{"compound": "ZrC", "space_group": "Fm-3m", "system": "dissolved Mn, rich limits set by the pure elements or spontaneous vacancies, ignoring other compounds", "method": "PBEsol on r2SCAN geometries", "remark": "the same calculation in r2SCAN missed its lab check; this route is in doubt", "equilibrium E_a for Zr-vacancy-assisted diffusion from the ground-state site, Zr-rich [eV]": 10.72, "Zr-rich equilibrium activation enthalpy of diffusion via V_C, with its most stable site as the zero of energy [eV]": 3.43, "C-rich equilibrium activation enthalpy of diffusion via V_Zr, with its most stable site as the zero of energy [eV]": 9.75, "equilibrium E_a for C-vacancy-assisted diffusion from the ground-state site, C-rich [eV]": 6.33}